Compound	Space group	Theory	Remark	Enthalpy of formation [eV per atom]
AuIn2Sn2Sb	R3m	LDA	doubtful: it includes the strain energy of another functional's geometry	-0.04
monoclinic Ge2Ni3RuSi2	Pm, No. 6	LDA	doubtful: it includes the strain energy of another functional's geometry	-0.48
Ta5Ni4P4	I4/m	PBE	-	-0.79
tetragonal Bi2CrTi4	I4/mcm, No. 140	PBE	-	-0.22